With DFT-HSE06, we obtain for ZnCdMg<sub>2</sub>S<sub>4</sub> in P3m1 an electron effective mass of 0.23 m_0.

With DFT-r2SCAN, we obtain for SnZrLaKO<sub>6</sub> in I-4 (+1% biaxial strain in the (110) plane) (remark: doubtful) an electron effective mass of 0.79 m_0.

Calculations on Ge<sub>3</sub>Si<sub>3</sub>N<sub>8</sub> in R3 (+3% uniaxial strain along [0001]) with G0W0+BSE yield a refractive index at λ = 589 nm from the Bethe–Salpeter equation of 2.197.

With DFT-HSE06, we obtain for Al<sub>2</sub>PtRu in P4/mmm (remark: doubtful: it includes the strain energy of another functional's geometry) a ΔE<sub>f</sub> of -1.16 eV per atom.

With RPA@r²SCAN, we obtain for MnP-type palladium monosilicide a ΔE<sub>f</sub> of -0.49 eV per atom. When it is measured, the formation enthalpy is -54 kJ/mol.

Calculations on SrB<sub>2</sub>PbS<sub>6</sub> in R-3 with MACE-MPA-0 (machine-learned potential) yield a bulk modulus B of 34 GPa.

Calculations on MnGe4S5 in I4 (on the lattice of MnGe4Se5) with DFT-r2SCAN yield a magnetic moment per atom of 0.50 μB per atom.

With DFT-PBEsol, we obtain for GaCu<sub>6</sub>Sb in Pmm2 a θ<sub>D</sub>^el of 323.2 K.

Calculations on Pt<sub>2</sub>Zr<sub>3</sub>S<sub>7</sub>Se<sub>3</sub> in P3m1 with rev-vdW-DF2 yield a V/N of 21.7 Å³/atom.

With MACE-MPA-0+D3(BJ) (machine-learned potential), we obtain for Cu<sub>3</sub>Mg<sub>2</sub>SbO<sub>6</sub> in R-3c (-0.8% biaxial strain in the (10-10) plane) an E<sub>strained</sub> − E<sub>unstrained</sub> of 1.375 meV/atom and a mean in-plane stress (negative in compression) of -2.327 GPa.

With optPBE-vdW, we obtain for ZnP<sub>2</sub> (zinc diphosphide) in R3m a N(E) within ~0.2 eV of E<sub>F</sub> of 0.352 states/eV per atom, an average v<sub>F</sub> of 8.731 10⁵ m/s, a c<sub>11</sub> of 105.7 GPa, a c<sub>12</sub> of 49.36 GPa, a c<sub>13</sub> of 17.32 GPa and a c<sub>33</sub> of 108.6 GPa.

Calculations on IrRuNb<sub>2</sub>O<sub>8</sub> in Imm2 (+0.5% biaxial strain in the (001) plane) with TPSS yield a magnetic moment per atom of 0.08 μB per atom.

With DFT-PBEsol, we obtain for Ga<sub>3</sub>NiZr<sub>2</sub> in R-3m a calculated VBM–CBM gap of 0.00 eV.

Calculations on Mn6CAs2 in P-31m (at 10 GPa) with DFT-PBEsol yield a c<sub>13</sub> of 191.9 GPa, a c<sub>33</sub> of 437.1 GPa, a c<sub>44</sub> of 32.35 GPa, a largest on-site spin moment of 0.157 μ_B, a Hill-averaged Poisson ratio of 0.393 and a polycrystalline P-wave velocity of 6.443 km s⁻¹.

Calculations on Hf2PtSe4Te2 in Cm with r²SCAN+rVV10 yield a calculated VBM–CBM gap of 0.49 eV.

With AM05, we obtain for AgAlF<sub>6</sub> in R-3 (-3% uniaxial strain along [0001]) an E<sub>strained</sub> − E<sub>unstrained</sub> of 1.974 meV/atom and a σ (uniaxial, tension positive) of -1.699 GPa.

Calculations on Ta4VFe in C2/m with SevenNet-0 (machine-learned potential) yield a bulk modulus B of 228 GPa.

With mBJ, we obtain for Rh2BiAsS2 in P21 a direction-averaged hole mass m<sub>h</sub> (harmonic mean) of 0.437 m_0.

With SCAN, we obtain for Ni<sub>6</sub>PdCo<sub>2</sub>Fe<sub>3</sub> in Pm a magnetic moment per atom of 1.37 μB per atom.

With r²SCAN+D3(BJ), we obtain for gray arsenic in R-3m (+2% uniaxial strain along [1-100]) an E<sub>strained</sub> − E<sub>unstrained</sub> of 2.414 meV/atom and a σ (uniaxial, tension positive) of 1.905 GPa.

With DFT-r2SCAN, we obtain for PtCoLa<sub>2</sub>C in P4/mmm (on the lattice of La2CoAuC) a θ<sub>D</sub>^el of 242.2 K.

Calculations on AlCoIrMn in P4<sub>2</sub>22 with DFT-HSE06 (remark: doubtful: it includes the strain energy of another functional's geometry) yield a ΔE<sub>f</sub> of -0.60 eV per atom.

Calculations on Be<sub>4</sub>CsAs<sub>3</sub> in P4/mmm (+3% uniaxial strain along [001]) with PBEsol+D3 yield an E<sub>strained</sub> − E<sub>unstrained</sub> of 3.444 meV/atom and a σ (uniaxial, tension positive) of 2.052 GPa.

With DFT-PBEsol, we obtain for LaPt3Ge in P4mm a ΔE<sub>f</sub> of -0.93 eV per atom.

With DFT (LDA), we obtain for CrSCl in Pmmn (+1% biaxial strain in the (001) plane) a magnetic moment per atom of 1.00 μB per atom.

Calculations on CuCo<sub>6</sub>Ta in P4/mmm (+3% uniaxial strain along [001]) with rMS-RPBEl yield a magnetic moment per atom of 0.94 μB per atom.

With DFT-r2SCAN, we obtain for AgK<sub>5</sub>O<sub>2</sub>Se in P4/mmm (-2% uniaxial strain along [001]) an electron effective mass of 1.11 m_0.

With DFT-PBEsol, we obtain for CoAgRu in P3m1 a V/N of 13.6 Å³/atom.

Calculations on C<sub>22</sub>H<sub>24</sub>S<sub>2</sub> in P-1 (at 0.5 GPa) with r²SCAN+D3(BJ) (remark: doubtful) yield an electron effective mass of 3.29 m_0.

With DFT-PBEsol, we obtain for Cd<sub>2</sub>Mg<sub>2</sub>Se<sub>3</sub>Te in C2 a transverse acoustic velocity v<sub>T</sub> in polycrystalline form of 1.763 km s⁻¹ and a θ<sub>D</sub>^el of 193.1 K.

With DFT-HSE06, we obtain for CuAgIr<sub>4</sub> in Amm2 (-2.4% uniaxial strain along [010]) a calculated VBM–CBM gap of 0.00 eV.

With DFT-r2SCAN, we obtain for rock-salt nickelous oxide (spins alternating (001) planes) (remark: doubtful: it includes the strain energy of another functional's geometry) an energy with respect to the ferromagnetically initialized state of 57.04 meV per Ni atom.